Relaxed structures from a DFT study of interstitial Li at the As core of the 90° Shockley partial in GaAs (F-43m)

They can include metastable forms and reference structures, such as a clean host or a free molecule. Learned potentials proposed many of the starting structures, and made any amorphous part.

The defect in the dipole's cell (As288Ga288Li, net moment 1 μB), relaxed in r2SCAN:
577
Lattice="19.6274 -19.6999 0.0151 21.968 19.6999 -0.0305 0 0 16.0337" pbc="T T T"
Ga 22.721 -15.99 0.008
As 22.623 -13.535 0.007
Ga 17.998 -12.711 0.009
As 10.974 -10.269 0.015
As 17.966 -10.252 0.008
As 24.879 -10.231 0.004
Ga 20.285 -9.435 0.008
As 20.317 -6.979 0.011
As 27.202 -6.984 0.007
Ga 22.633 -6.155 0.009
Ga 29.507 -6.193 0.024
Ga 8.597 -6.123 0.013
Ga 15.697 -6.148 0.003
As 8.506 -3.663 0.015
As 15.821 -3.69 0.001
As 22.74 -3.7 0.015
As 29.557 -3.747 0.026
Ga 3.816 -2.868 0.008
Ga 18.181 -2.875 0.008
Ga 25.054 -2.866 0.009
As 18.511 -0.429 0.008
As 25.332 -0.418 0.014
Ga 1.127 0.42 0.014
Ga 20.832 0.421 -0.001
As 28.123 2.823 0.005
As 35.45 2.818 0.001
As 21.137 2.868 0.003
As 14.353 3.001 -0.005
Ga 16.641 3.75 0.001
Ga 23.472 3.702 0.004
Ga 37.756 3.71 -0.019
As 30.586 6.076 0.019
As 16.71 6.183 0.005
As 23.58 6.16 0.002
Ga 32.924 6.935 -0.01
Ga 19.005 6.99 -0.001
Ga 25.91 6.974 0.007
As 12.133 9.421 -0.015
As 19.025 9.436 -0.002
As 25.946 9.436 -0.003
Ga 14.431 10.213 0.017
Ga 21.322 10.263 -0.009
Ga 28.271 10.258 0.005
As 14.408 12.65 0.048
As 21.285 12.717 -0.017
As 28.248 12.724 -0.011
Ga 16.695 13.461 -0.014
Ga 23.587 13.541 -0.018
Ga 18.864 16.792 -0.021
As 3.47 -0.414 0.068
Ga 7.903 0.415 0.062
Ga 30.535 3.576 0.069
Ga 31.869 -3.025 0.174
Ga 13.887 0.619 0.261
As 32.41 -0.635 0.66
Ga 11.629 0.617 1.319
As 34.706 -0.623 1.725
Ga 12.174 -6.061 1.944
As 12.234 -3.574 1.858
As 10.965 2.936 1.9
Ga 8.702 7.018 1.95
As 16.989 -16.818 2.005
Ga 19.289 -15.981 2.011
As 19.171 -13.53 2.01
As 26.044 -13.501 1.991
Ga 14.464 -12.752 2.011
Ga 21.475 -12.71 2.009
As 14.461 -10.268 2.007
As 21.439 -10.257 2.009
As 28.306 -10.254 1.993
Ga 30.617 -9.504 2.004
Ga 9.813 -9.4 2.022
Ga 16.796 -9.438 2.015
Ga 23.741 -9.428 2.011
As 30.608 -7.081 2.01
As 16.834 -6.97 2.022
As 23.767 -6.978 2.011
As 9.827 -6.906 2.012
Ga 19.171 -6.158 2.018
Ga 26.073 -6.167 2.007
As 5.028 -3.671 2.021
As 19.289 -3.698 2.028
As 26.158 -3.714 2.008
Ga 35.107 -3.037 1.99
Ga 21.625 -2.864 2.019
Ga 28.464 -2.919 2.019
Ga 14.673 -2.82 1.985
As 28.71 -0.459 1.952
As 21.898 -0.411 2.027
Ga 17.482 0.417 2.035
Ga 24.228 0.433 2.004
Ga 39.327 0.434 1.981
As 4.237 2.875 1.998
As 17.712 2.869 2.007
As 24.611 2.875 2.013
Ga 34.144 3.565 1.992
Ga 20.019 3.698 2.01
Ga 26.988 3.677 2.018
Ga 6.489 3.762 1.961
Ga 13.21 3.825 1.974
As 27.075 6.144 2.012
As 34.093 6.067 1.987
As 13.268 6.242 2.003
As 20.127 6.153 2.005
Ga 29.428 6.934 2.029
Ga 15.576 6.984 2.008
Ga 22.436 6.986 2.006
As 15.583 9.418 2.016
As 22.473 9.444 1.999
As 29.459 9.425 2.006
Ga 17.875 10.236 2.004
Ga 24.787 10.27 1.999
As 17.841 12.681 1.999
As 24.764 12.731 1.991
Ga 20.125 13.518 1.991
Ga 27.08 13.566 1.995
As 20.022 15.97 1.979
Ga 22.299 16.811 1.977
As 22.005 19.271 1.987
Ga 32.895 -6.304 2.098
Ga 7.347 -2.8 2.06
As 15.185 -0.404 2.067
Ga 4.651 0.43 2.061
As 31.691 2.756 2.108
As 32.857 -3.877 2.201
As 7.036 -0.344 2.201
Ga 30.982 0.38 2.375
As 11.752 -0.366 3.653
Ga 35.717 0.408 3.835
Ga 11.178 -2.761 3.916
As 38.105 -0.431 3.899
Ga 27.638 0.389 3.943
Ga 9.855 3.811 3.931
As 9.845 6.238 3.947
As 20.442 -16.822 4.015
Ga 22.73 -15.987 4.018
As 15.675 -13.545 4.009
As 22.618 -13.539 4.014
Ga 17.997 -12.718 4.012
Ga 24.907 -12.715 4.01
As 10.978 -10.267 4.02
As 17.969 -10.26 4.013
As 24.865 -10.272 4.012
Ga 27.16 -9.473 4.003
Ga 13.3 -9.395 4.003
Ga 20.288 -9.44 4.014
As 20.325 -6.983 4.015
As 27.157 -7.042 4.011
As 13.32 -6.904 3.984
Ga 29.467 -6.331 4.013
Ga 22.639 -6.153 4.014
Ga 15.676 -6.116 4.024
Ga 8.672 -6.013 4.023
As 29.451 -3.919 4.003
As 36.246 -3.772 4.01
As 22.753 -3.699 4.015
As 15.768 -3.648 4.036
As 8.697 -3.502 4.028
Ga 3.794 -2.881 4.016
Ga 18.148 -2.855 4.029
Ga 25.069 -2.873 4.01
As 3.466 -0.424 4.02
As 25.325 -0.42 4.004
Ga 1.149 0.426 4
As 28.136 2.823 4.035
As 14.284 2.878 3.963
As 21.14 2.872 4.018
As 35.419 2.851 3.973
As 7.572 2.998 3.989
Ga 16.584 3.685 4.006
Ga 23.473 3.71 4.014
Ga 37.754 3.697 3.967
As 16.683 6.136 4.01
As 23.588 6.17 4.01
Ga 32.933 6.939 3.999
Ga 12.137 7.022 4.006
Ga 18.983 6.96 4.009
Ga 25.919 6.993 4.009
As 12.13 9.445 4.012
As 19.015 9.41 4.004
As 25.966 9.462 4.002
Ga 14.443 10.19 4.029
Ga 21.312 10.248 4.004
Ga 28.298 10.298 4.001
As 21.279 12.703 3.996
As 28.306 12.783 3.993
Ga 16.694 13.479 4.006
Ga 23.579 13.529 3.994
As 23.467 15.984 3.984
Ga 18.86 16.815 3.968
As 18.48 -0.409 4.09
Ga 14.051 0.41 4.057
Ga 20.823 0.424 4.055
Ga 30.56 3.602 4.106
As 30.59 6.092 4.057
As 14.43 12.615 4.058
Ga 31.668 -3.053 4.201
Ga 8.063 0.613 4.276
As 31.14 -0.646 4.699
Ga 10.316 0.609 5.343
As 28.869 -0.618 5.798
As 34.811 -0.482 5.87
Ga 39.259 0.418 5.922
As 10.94 2.93 5.913
As 16.961 -16.827 6.007
Ga 19.27 -15.995 6.016
As 19.159 -13.54 6.02
As 26.043 -13.499 6.027
Ga 14.506 -12.705 6.014
Ga 21.466 -12.719 6.021
As 21.431 -10.265 6.021
As 28.309 -10.254 6.007
As 14.483 -10.236 6.004
Ga 30.612 -9.478 6.033
Ga 9.815 -9.399 6.024
Ga 16.815 -9.425 6.016
Ga 23.733 -9.439 6.015
As 30.604 -7.051 6.041
As 16.852 -6.965 6.013
As 23.756 -6.99 6.02
As 9.826 -6.906 6.025
Ga 19.187 -6.153 6.019
Ga 26.063 -6.196 6.019
Ga 12.172 -6.06 6.008
As 26.128 -3.751 6.022
As 5.006 -3.7 6.012
As 19.311 -3.697 6.019
As 12.224 -3.57 6.006
Ga 28.431 -3.022 5.994
Ga 21.649 -2.864 6.023
Ga 35.084 -2.948 5.991
Ga 7.314 -2.823 6.013
As 21.965 -0.416 6.034
Ga 4.488 0.428 6.049
Ga 24.291 0.435 6.025
As 4.234 2.884 6.011
As 17.69 2.865 6.02
As 24.612 2.882 6.02
Ga 13.231 3.725 5.976
Ga 20.01 3.691 6.019
Ga 26.971 3.695 6.009
Ga 34.234 3.683 6.015
Ga 6.497 3.764 6.02
As 20.121 6.148 6.016
As 34.154 6.149 5.999
As 13.255 6.17 5.997
As 27.072 6.159 6.016
Ga 8.707 7.01 5.969
Ga 15.558 6.954 6.014
Ga 22.433 6.978 6.013
Ga 29.414 6.976 6.03
As 15.581 9.389 6.026
As 22.47 9.436 6.009
As 29.453 9.452 6.012
Ga 17.872 10.22 6.007
Ga 24.785 10.256 6.008
As 17.846 12.664 5.998
As 24.755 12.715 5.998
Ga 20.122 13.527 5.994
Ga 27.07 13.543 5.992
As 20.015 15.985 5.978
Ga 22.295 16.824 5.983
As 21.989 19.285 5.96
Ga 32.905 -6.3 6.067
As 32.874 -3.871 6.122
Ga 14.633 -2.789 6.063
As 6.773 -0.407 6.098
Ga 17.308 0.423 6.087
As 31.908 2.819 6.108
As 14.915 -0.337 6.205
Ga 32.572 0.429 6.34
As 10.195 -0.393 7.659
Ga 10.821 -2.787 7.917
Ga 35.93 0.373 7.854
Ga 9.869 3.781 7.932
As 20.432 -16.824 8.023
Ga 22.721 -15.99 8.027
As 15.678 -13.536 8.021
As 22.622 -13.535 8.025
Ga 17.998 -12.711 8.026
Ga 24.903 -12.672 8.019
As 10.981 -10.254 8.031
As 17.969 -10.25 8.025
As 24.878 -10.231 8.021
Ga 13.313 -9.419 8.013
Ga 20.289 -9.432 8.026
Ga 27.182 -9.429 8.011
As 20.326 -6.974 8.028
As 27.203 -6.984 8.025
As 13.353 -6.945 7.991
Ga 29.509 -6.195 8.043
Ga 8.598 -6.123 8.031
Ga 15.702 -6.143 8.021
Ga 22.645 -6.149 8.028
As 36.237 -3.795 7.981
As 8.507 -3.662 8.034
As 15.826 -3.686 8.019
As 22.765 -3.69 8.03
As 29.56 -3.742 8.035
Ga 3.815 -2.868 8.026
Ga 18.187 -2.871 8.028
Ga 25.091 -2.864 8.03
As 18.52 -0.425 8.028
As 25.494 -0.421 7.963
As 38.237 -0.439 7.957
Ga 1.119 0.42 8.028
Ga 20.847 0.421 8.022
Ga 27.892 0.411 7.964
As 35.445 2.815 7.994
As 7.625 2.888 8.002
As 21.141 2.87 8.024
As 28.185 2.854 7.984
As 14.35 3.002 8.014
Ga 23.477 3.705 8.026
Ga 37.752 3.704 7.994
Ga 16.638 3.753 8.021
As 30.598 6.116 8.02
As 9.838 6.212 7.968
As 16.708 6.186 8.025
As 23.582 6.161 8.021
Ga 12.135 6.992 8
Ga 19.002 6.993 8.019
Ga 25.914 6.967 8.026
Ga 32.939 6.956 8.004
As 12.129 9.421 8.013
As 19.023 9.439 8.018
As 25.948 9.432 8.017
Ga 14.437 10.188 8.027
Ga 21.321 10.266 8.011
Ga 28.271 10.26 8.019
As 14.419 12.616 8.048
As 21.284 12.72 8.002
As 28.248 12.726 8.006
Ga 16.693 13.464 7.993
Ga 23.586 13.543 8.001
As 23.48 15.999 7.989
Ga 18.856 16.797 7.982
As 3.466 -0.414 8.084
Ga 7.904 0.416 8.083
Ga 30.585 3.634 8.056
Ga 31.882 -3.042 8.18
Ga 13.883 0.621 8.281
As 32.446 -0.643 8.56
Ga 11.626 0.618 9.343
As 34.729 -0.623 9.726
As 12.236 -3.574 9.875
As 10.963 2.937 9.919
As 16.98 -16.822 10.019
Ga 19.282 -15.984 10.028
As 19.169 -13.532 10.028
As 26.044 -13.498 10.009
Ga 14.469 -12.75 10.027
Ga 21.473 -12.709 10.027
As 14.466 -10.265 10.023
As 21.442 -10.255 10.027
As 28.304 -10.248 10.013
Ga 30.608 -9.485 10.029
Ga 9.817 -9.398 10.04
Ga 16.8 -9.436 10.032
Ga 23.745 -9.423 10.029
As 30.6 -7.059 10.043
As 16.84 -6.967 10.038
As 23.777 -6.973 10.031
As 9.828 -6.904 10.031
Ga 19.178 -6.154 10.034
Ga 26.084 -6.156 10.03
Ga 12.176 -6.059 9.962
As 5.026 -3.672 10.039
As 19.305 -3.693 10.042
As 26.184 -3.703 10.034
Ga 35.1 -3.044 9.996
Ga 21.646 -2.859 10.033
Ga 28.499 -2.908 10.049
Ga 14.674 -2.819 10.001
As 28.781 -0.451 10.048
As 21.967 -0.411 10.019
Ga 17.482 0.42 10.049
Ga 24.333 0.422 9.983
Ga 39.29 0.425 9.98
As 4.237 2.876 10.016
As 17.712 2.872 10.025
As 24.642 2.869 10.02
Ga 27.026 3.646 10.029
Ga 34.144 3.562 9.994
Ga 20.02 3.701 10.027
Ga 6.488 3.764 9.98
Ga 13.209 3.826 9.994
As 27.09 6.124 10.025
As 34.102 6.067 9.997
As 13.267 6.243 10.023
As 20.127 6.155 10.022
Ga 29.429 6.947 10.032
Ga 8.701 7.022 9.969
Ga 15.575 6.987 10.029
Ga 22.436 6.987 10.024
As 15.581 9.42 10.039
As 22.472 9.445 10.017
As 29.461 9.433 10.022
Ga 17.87 10.243 10.021
Ga 24.787 10.269 10.016
As 17.833 12.689 10.014
As 24.762 12.731 10.009
Ga 20.118 13.524 10.006
Ga 27.079 13.565 10.013
As 20.011 15.976 9.99
Ga 22.289 16.814 9.99
As 21.98 19.273 9.991
Ga 32.906 -6.338 10.084
Ga 7.345 -2.8 10.078
As 15.185 -0.403 10.082
Ga 4.647 0.43 10.078
As 31.697 2.782 10.085
As 32.875 -3.937 10.178
As 7.033 -0.344 10.219
Ga 31.083 0.367 10.267
As 11.753 -0.367 11.672
Ga 11.178 -2.762 11.933
As 38.112 -0.43 11.927
Ga 35.702 0.374 11.862
Ga 9.854 3.814 11.95
As 20.439 -16.821 12.031
Ga 22.728 -15.984 12.035
As 15.669 -13.555 12.027
As 22.622 -13.534 12.032
Ga 17.992 -12.724 12.03
Ga 24.912 -12.702 12.027
As 10.983 -10.266 12.039
As 17.968 -10.264 12.031
As 24.877 -10.255 12.03
Ga 13.304 -9.394 12.02
Ga 20.288 -9.441 12.031
Ga 27.173 -9.439 12.022
As 20.327 -6.984 12.033
As 27.185 -7.001 12.035
As 13.323 -6.903 12
Ga 22.642 -6.152 12.034
Ga 29.488 -6.224 12.045
Ga 15.678 -6.115 12.039
Ga 8.671 -6.014 12.041
As 36.239 -3.761 12.03
As 22.762 -3.699 12.033
As 8.696 -3.503 12.045
Ga 3.787 -2.88 12.031
Ga 18.154 -2.854 12.039
Ga 25.083 -2.878 12.044
As 3.454 -0.423 12.032
As 25.344 -0.428 12.025
Ga 1.133 0.425 12.009
Ga 20.849 0.421 12.043
As 35.404 2.825 11.981
As 14.285 2.877 11.98
As 21.15 2.87 12.026
As 7.572 3 12.006
Ga 16.582 3.689 12.024
Ga 23.488 3.699 12.025
Ga 37.739 3.682 11.985
As 16.682 6.141 12.03
As 9.845 6.242 11.965
As 23.594 6.162 12.021
Ga 32.955 6.939 12.015
Ga 12.136 7.029 12.024
Ga 18.982 6.964 12.025
Ga 25.926 6.983 12.021
As 19.011 9.415 12.02
As 12.129 9.453 12.028
As 25.968 9.454 12.015
Ga 21.309 10.251 12.02
Ga 28.298 10.295 12.021
As 21.273 12.706 12.011
As 28.306 12.781 12.011
Ga 16.687 13.491 12.023
Ga 23.574 13.531 12.009
As 23.46 15.986 11.998
Ga 18.856 16.821 11.985
As 29.51 -3.794 12.065
As 15.772 -3.647 12.05
As 32.274 -0.614 12.12
As 18.498 -0.409 12.091
Ga 27.678 0.313 12.128
Ga 14.052 0.409 12.073
As 28.164 2.8 12.07
Ga 30.585 3.677 12.084
As 30.597 6.135 12.072
Ga 14.441 10.203 12.052
As 14.422 12.627 12.078
Ga 31.768 -2.964 12.15
Ga 8.063 0.614 12.293
Li 30.385 0.976 12.94
Ga 10.315 0.61 13.357
Ga 39.267 0.414 13.944
As 10.941 2.93 13.929
As 16.956 -16.83 14.026
Ga 19.266 -15.996 14.033
As 19.159 -13.541 14.037
As 26.045 -13.494 14.043
Ga 14.496 -12.722 14.031
Ga 21.467 -12.718 14.037
As 21.433 -10.263 14.038
As 14.477 -10.249 14.021
As 28.313 -10.245 14.023
Ga 30.612 -9.458 14.045
Ga 9.815 -9.404 14.043
Ga 16.809 -9.433 14.032
Ga 23.736 -9.431 14.032
As 16.848 -6.971 14.029
As 23.763 -6.983 14.039
As 9.826 -6.91 14.042
Ga 19.182 -6.157 14.034
Ga 26.068 -6.171 14.04
Ga 12.171 -6.062 14.024
As 5.003 -3.701 14.026
As 19.305 -3.701 14.032
As 12.225 -3.572 14.022
Ga 21.642 -2.869 14.035
Ga 35.101 -2.939 14.033
Ga 7.311 -2.822 14.029
As 34.934 -0.472 13.996
As 21.946 -0.42 14.04
Ga 24.265 0.43 14.036
As 4.234 2.885 14.026
As 17.693 2.863 14.032
As 24.618 2.875 14.035
Ga 34.238 3.639 14.028
Ga 13.232 3.725 13.991
Ga 20.014 3.687 14.027
Ga 26.984 3.691 14.043
Ga 6.497 3.768 14.035
As 20.123 6.146 14.028
As 34.142 6.115 14.022
As 13.256 6.17 14.011
As 27.07 6.155 14.033
Ga 8.709 7.018 13.984
Ga 15.556 6.963 14.035
Ga 22.436 6.974 14.025
As 22.47 9.433 14.021
As 29.454 9.446 14.033
Ga 17.87 10.225 14.024
Ga 24.784 10.254 14.019
As 17.84 12.669 14.015
As 24.754 12.715 14.011
Ga 20.118 13.529 14.013
Ga 27.068 13.542 14.009
As 20.011 15.985 13.997
Ga 22.292 16.824 14.001
As 21.995 19.285 13.983
As 30.61 -7.029 14.054
Ga 32.905 -6.257 14.091
As 32.874 -3.828 14.138
As 26.154 -3.729 14.055
Ga 28.442 -2.894 14.055
Ga 14.635 -2.79 14.077
As 28.87 -0.526 14.089
As 6.768 -0.406 14.112
Ga 4.483 0.428 14.061
Ga 17.317 0.421 14.092
As 31.883 2.785 14.145
Ga 29.41 6.967 14.067
As 15.576 9.402 14.05
As 14.922 -0.338 14.217
Ga 32.621 0.329 14.354
As 10.194 -0.392 15.672
Ga 10.82 -2.786 15.932
Ga 27.667 0.38 15.948
Ga 9.87 3.782 15.947
As 20.433 -16.824 16.039
As 15.678 -13.534 16.04
Ga 24.904 -12.672 16.035
Ga 13.307 -9.428 16.028
Ga 27.182 -9.428 16.028
As 13.349 -6.952 16.007
As 36.245 -3.802 16.016
As 38.289 -0.441 16.007
Ga 36.007 0.393 15.956
As 7.626 2.888 16.016
As 9.84 6.213 15.982
Ga 12.138 6.991 16.011
As 23.481 15.997 16.005
